Computed values

At the GGA-PBEsol level, Bi segregated at the Σ9 (221)[1-10] symmetric tilt grain boundary in fcc Au (solute coverage of one atom per 0.77 nm²) (remark: only its sign in r2SCAN was checked against measurements) shows a Rice-Wang strengthening energy per solute atom (positive = strengthening, negative = embrittling), solute left at its as-cleaved site of -0.47 eV.
At the RPBE level, Ir (fcc) sigma-7 (321)[-111] symmetric tilt grain boundary with Cl solute (solute coverage of one atom per 0.83 nm²) (remark: only its sign in r2SCAN was checked against measurements) shows a Rice-Wang strengthening energy per solute atom (positive = strengthening, negative = embrittling), solute left at its as-cleaved site of -3.62 eV.